With GGA-PBEsol, we obtain for a neutral B interstitial in SrRhSn (space group P4/nmm) (24-atom cell, from the pure elements) a defect formation energy of 0.76 eV.
With GGA-PBEsol, we obtain for a neutral vacant O site (next to 1 Co and 2 Rh) in IrRh₂CoO₈ (space group Cmmm, No. 65) (24-atom cell) a DOS near E_F (about ±0.4 eV) of 0.606 states/eV per atom.
With GGA-PBEsol, we obtain for MoNi5 (space group P-62m) a formation energy from the elements of -0.06 eV per atom.
Calculations on a (111) film of Ir6Al2B (about 9 Å thick (on the ordered crystal's own axes), with In for the outermost Al) with HSE yield a DOS near E_F (about ±0.2 eV) of 0.587 states/eV per atom.
With GGA-PBEsol, we obtain for a neutral Ag antisite on the Mg site in Mg₂Sc₃Ag₃ (space group P1̄, No. 2) (32-atom cell, from the pure elements) (remark: doubtful: it relaxed to a cell whose proportions differ from the given one's by over 8%) a defect formation energy of -0.29 eV.
Calculations on Mo at the Ta position in TaCo₃ (space group I4/mmm, No. 139) (20% Mo) with HISS yield a DOS near E_F (about ±0.4 eV) of 0.297 states/eV per atom, a spin polarisation in the vicinity of the Fermi level of -6.65 %, a net magnetic moment of the simulation cell (spin only) of 20.54 Bohr magnetons and a maximum spin magnetic moment on a single atom of 1.934 Bohr magnetons.
With r²SCAN, we obtain for Zn substituting for Fe in MnFeIrAl (space group R3m) (1 in 8) (remark: doubtful: it includes the strain energy of another functional's geometry) a substitution energy of -0.63 eV.
With DFT-LDA, we obtain for AuAgIn (space group P3m1, No. 156) (remark: doubtful) a DOS near E_F (about ±0.4 eV) of 0.289 states/eV per atom.
Calculations on ScVAu₄ (space group P4/mmm, No. 123) with r²SCAN yield a volume of 17.5 A^3/atom.
Calculations on a neutral Ir vacancy in IrRh6Zn (space group P4/mmm) (32-atom cell) with r²SCAN yield a DOS near E_F (about ±0.4 eV) of 1.075 states/eV per atom.
Calculations on S at the P position (site 5 of 5) in Ga₅Al₃P₅As₃ (space group Pm, No. 6) (1 in 10) with HSE yield a substitution energy of 0.55 eV.
Calculations on the (100) surface of USbSe (space group P4/nmm) (8.2 Å film) with GGA-PBEsol yield a theoretical E_g of 0.00 eV.
With HISS, we obtain for Se at the O position (site 4 of 8) in HfNb₂TiO₈ (space group Pm, No. 6) (1 in 16) a DOS near E_F (about ±0.4 eV) of 0.130 states/eV per atom.
Calculations on a neutral Ta vacancy in Hf2TaSe4Te2 (space group P3m1) (36-atom cell) with HSE06+D3(BJ) yield a DOS near E_F (about ±0.4 eV) of 0.199 states/eV per atom.
With r²SCAN, we obtain for the VMo₂ (001) surface (space group C2/m, No. 12) (4.4 Å film) a surface energy σ of 3.00 J m⁻².
With HSE, we obtain for the Nb₈Sn (100) surface (space group I4/mmm, No. 139) (9.8 Å film) (remark: doubtful: it includes the strain energy of another functional's geometry) a surface energy σ of 2.69 J m⁻².